SbTaCl8 in Cmmm, #65 (external pressure of 1.5 GPa) was studied in PBE+D3(BJ), where its unit-cell parameter a equals 7.147 angstrom, its cell parameter along the b axis equals 9.434 angstrom, its unit-cell parameter c equals 7.432 angstrom, its mass density equals 3.886 g cm⁻³, its ⟨dNN⟩ equals 2.383 angstrom and its minimum first-shell coordination distance d_min of Ta equals 2.301 angstrom.